First-principles data

formula	case	theory	remark	stable charge state at the a-InGaZn4O7 VBM [e]
near-interface O vacancy with 2 N substituted for 2 O beside it, for amorphous HfO2 on amorphous InGaZn4O7	0.6 Å deep in a-InGaZn4O7, measured from interface 1	HISS	one site in one model; shallow levels aren't counted; involves a charge at which two N have bonded as N2 or its anion; the defect moves or rebonds away from this site; includes a wider rearrangement of the stack; a more oxidized form may be more stable	6